DFT results

DFT-r2SCAN run on ordered In0.5Ga0.5S0.25Se0.75 in Pm, monoclinic, two-dimensional (2D) nanosheet, 1 monolayer (remark: doubtful) finished: ionization potential = 6.3 eV
DFT-r2SCAN run on Ti2Pd9Al in P4/mmm, tetragonal, Ga_Al, sublattice concentration 1/4 finished: density of states within about 0.4 eV of the Fermi level = 0.439 states/eV per atom
HSE12 run on CaIn2As2O7 in R32, rhombohedral finished: bulk modulus = 56 GPa
DFT-HSE06 run on Mg3Ir2PdIn3, (10-10) film, about 13 Å thick (on the ordered crystal's own axes), with Ga for the outermost In finished: calculated band gap = 0.0 eV
DFT-r2SCAN run on AuCu5Sn4Bi2 in P3m1, trigonal, Ag_Bi (next to 6 Cu), sublattice concentration 1/6 finished: density of states within about 0.4 eV of the Fermi level = 0.341 states/eV per atom
DFT-r2SCAN run on (100) NiCu surface in Pnma, orthorhombic, film thickness 3.5 Å finished: density of states within about 0.2 eV of the Fermi level = 0.724 states/eV per atom, spin polarisation near the Fermi level = -58.91 %, largest spin moment on one atom = 0.863 μB
DFT-r2SCAN run on Pb4SnS4Se in C2/m, monoclinic finished: lattice constant a = 7.328 Å, lattice constant b = 4.231 Å, lattice constant c = 17.44 Å
r2SCAN+SOC run on La2PdCu3Al4 in P-4m2, Si substituting for Al (site 1 of 3), 1 in 16 finished: density of states within about 0.4 eV of the Fermi level = 0.589 states/eV per atom
DFT-PBEsol run on Mn6Ga5 in P63/mmc, hexagonal, Ge_Ga (next to 9 Mn), sublattice concentration 1/20 finished: lattice constant a = 8.057 Å, lattice constant c = 4.997 Å, mean distance from the doped site to its 9 nearest neighbours = 2.563 Å, change in volume per atom = 0.044 %
optPBE-vdW run on Sr2AuGa4Ge3 in P-4m2, tetragonal, Cd_Au, sublattice concentration 1/4 (remark: doubtful: it includes the strain energy of another functional's geometry) finished: substitution energy = 0.8 eV
DFT-r2SCAN run on Ir4Pt4CuNi5 in P-1, triclinic finished: density of states within about 0.4 eV of the Fermi level = 1.061 states/eV per atom, spin polarisation near the Fermi level = -23.64 %, largest spin moment on one atom = 1.022 μB, energy of mixing from Ir2Pt2Cu3 and Ir2Pt2Ni3 in the C2/m structure = 4.708 meV/atom
r2SCAN+SOC run on IrCu in C2/m, (100) surface, 10.7 Å film finished: density of states within about 0.2 eV of the Fermi level = 1.104 states/eV per atom
DFT-r2SCAN run on (10-10) Nb2CrFe3 surface in P63/mmc, hexagonal, film thickness 12.5 Å (remark: doubtful) finished: net moment = 0.9 μB per atom
optB88-vdW run on Ta3Ru3GeSi2 in P-62m, hexagonal finished: density of states within about 0.4 eV of the Fermi level = 0.629 states/eV per atom
DFT-HSE06 run on Nb2CrW2 in C2/m (remark: doubtful: it includes the strain energy of another functional's geometry) finished: energy of formation = 0.2 eV per atom
DFT-PBEsol run on Sr3HfFe2O9 in P-3m1, trigonal, V_Sr× (site 2 of 2), calculated in a cell of 45 atoms (remark: doubtful: the moment doesn't fit the electron count, so bands are partly filled on this k-mesh) finished: density of states within about 0.4 eV of the Fermi level = 0.296 states/eV per atom, spin polarisation near the Fermi level = -26.14 %, net spin moment of the cell = 16.78 μB, largest spin moment on one atom = 2.325 μB
r2SCAN+D3(BJ)-ATM run on Ta2O5 (ditantalum pentoxide) in Cmmm, orthorhombic, Y_Ta, sublattice concentration 1/8 finished: net spin moment of the cell = 2 μB, largest spin moment on one atom = 0.342 μB
DFT (LDA) run on CaAsSe3 in P1, triclinic, Cl_Se (site 4 of 6), sublattice concentration 1/18 (remark: doubtful: it includes the strain energy of another functional's geometry) finished: substitution energy = -1.0 eV
HISS run on WMn2Si in Fm-3m, (110) surface, 10.1 Å film finished: net moment = 0.5 μB per atom
DFT-r2SCAN run on MgHf2Ni2 in P4/mbm, (100) surface, 7.2 Å film finished: density of states within about 0.2 eV of the Fermi level = 0.758 states/eV per atom
optB88-vdW run on In3GaAl3P7 in R3m, rhombohedral, Sn_In (site 1 of 3), sublattice concentration 1/9 (remark: doubtful: it includes the strain energy of another functional's geometry) finished: substitution energy = 1.2 eV
r2SCAN+SOC run on BaIrPdIn2 in Cmme, orthorhombic, Pb_In (5-fold site), sublattice concentration 1/12 finished: density of states within about 0.4 eV of the Fermi level = 0.555 states/eV per atom
DFT-r2SCAN run on SnSi6C in Cm, monoclinic finished: volume = 19 Å³ per atom
DFT-HSE06 run on K2Na2HgAs2 in R-3m, (11-20) surface, 10.6 Å film finished: electron affinity = 2.3 eV